Calculated properties

r2SCAN+rVV10 run on Ba4GeSI2 in P2/m finished: formation energy = -1.7 eV/atom
r2SCAN+rVV10 run on tetragonal La₈Bi₅Sb in I4̄ finished: La 5d partial density of states at the Fermi level per eV per La atom = 1.19, La 4f partial density of states at the Fermi level per eV per La atom = 0.092, Bi 6s partial density of states at the Fermi level per eV per Bi atom = 0.007, Bi 6p partial density of states at the Fermi level per eV per Bi atom = 0.093, Sb 5s partial density of states at the Fermi level per eV per Sb atom = 0.007, Sb 5p partial density of states at the Fermi level per eV per Sb atom = 0.087
HSE run on triclinic Li₄TcO₄ in P1̄ finished: calculated E_gap = 3.2 eV
r²SCAN run on hexagonal Hf₄InSnB₂ in P6̄m2 finished: electric field gradient V_zz at B = 0.20 ×10²¹ V/m², asymmetry parameter η of the B EFG tensor = 0.00, magnitude of e²qQ/h at the B site = 0.196 MHz, highest nuclear quadrupole resonance frequency of boron = 0.098 MHz
r²SCAN run on orthorhombic Co₂N (dicobalt nitride) in Cmmm finished: real part of the dielectric function at 633 nm = -1.4, imaginary relative permittivity (2nk) at 633 nm = 30
r²SCAN run on Zr8C2O in C2/m finished: L* (CIELAB colour) = 76, CIE 1976 a* coordinate = -1, colour coordinate b* = 2, C* value in CIELAB color space = 2
r²SCAN run on hexagonal Ca₃InN₃ in P6₃/m finished: electron eff. mass (ab plane) = 0.22 mₑ, effective electron mass in the c direction = 0.33 mₑ
r2SCAN+rVV10 run on Ca3GaAs3 in Cmce finished: m_e* = 0.48 mₑ
r²SCAN run on rhombohedral Cs₂Na(CO₃)₂ in R3̄m finished: formation energy = -1.7 eV/atom
r2SCAN shifted to the HSE06 gap run on rhombohedral YAuO₂ in R3̄m finished: n(0) = 2.24, high-frequency relative permittivity = 5.02, refractive index at 589 nm = 2.35, birefringence in the long-wavelength limit = 0.127, birefringence at 589 nm = 0.191, V_d = 14
r2SCAN+rVV10 run on triclinic Gd₆IrCl₁₀ in P1̄, iridium-193 Mössbauer spectra finished: Ir Mössbauer isomer shift with respect to iridium metal = 3.75 mm/s
r²SCAN run on La2Ni2Sn3 in Cmcm finished: unscreened Drude plasma energy = 2.11 eV, minimum Drude plasma frequency over polarization directions = 1.75 eV, energy of the lowest plasmon mode = 13.53 eV, α_s (opaque sample) = 48 %, luminous transmittance T_lum for a 10 nm thin film = 27 %, spectral width of the indefinite-permittivity range = 0.00 eV
r2SCAN+U+rVV10 shifted to the HSE06 gap run on rhombohedral K₄VBr₆ in R3̄c finished: refractive index for 589 nm light polarised normal to the c axis = 1.73, refractive index at 589 nm for light polarized along c = 1.74
r²SCAN run on tetragonal YRu₂GeSi in I4mm finished: Ge 4p orbital occupancy per atom = 2.8, band center ε_4p − E_F of occupied Ge states = -3.53 eV, Si 3p orbital occupancy per atom = 2.7, band center ε_3p − E_F of occupied Si states = -3.59 eV
HSE run on trigonal RbLiUBr₆ in P3̄1c finished: calculated E_gap = 3.1 eV
r²SCAN run on orthorhombic ScNbC in Pmmn finished: 400–700 nm absorption cross section per volume of a sphere in water in the small-particle limit = 19 μm²/μm³, 700–1350 nm absorption cross section per volume of a sphere in water in the small-particle limit = 5.8 μm²/μm³